Calculated properties

## HfGe2SiO8 [Pmmm], +1.5% strain along [001], no Poisson relaxation
HSE06@PBE results
calculated band gap: 3.42 eV

## Ge3Si [P-6m2], ε_[0001] = -1%, uniaxial
LDA results
volume: 21.0 Å³/atom

## InAg [P3m1], ε_[0001] = -0.8%, uniaxial
r2SCAN results
lattice constant a: 3.226 Å
lattice constant c: 9.364 Å
density: 8.764 g/cm³
mean distance to the nearest neighbour: 2.895 Å
shortest distance from In to its first shell of neighbours: 2.949 Å
longest distance from In to its first shell of neighbours: 3.235 Å

## Ni2GaBi [Pmn21], +1.6% biaxial strain in the (001) plane, other dimensions held
PBE results
mean distance to the nearest neighbour: 2.555 Å
shortest distance from Ni to its first shell of neighbours: 2.467 Å
longest distance from Ni to its first shell of neighbours: 3.098 Å

## CoIrRuW [Pmmm]
PBEsol results
density of states within about 0.2 eV of the Fermi level: 0.527 states/eV per atom
mean Fermi velocity: 4.689 10⁵ m/s

## Ta2VSi6 [Fmmm]
optB86b-vdW results
calculated band gap: 0.00 eV

## CuTa [P-6m2]
EAM (force field) results
volume: 14.3 Å³/atom

## BiFePbBaO6 [F-43m], spins antiparallel between neighbouring (001) planes
PBEsol results
volume: 13.8 Å³/atom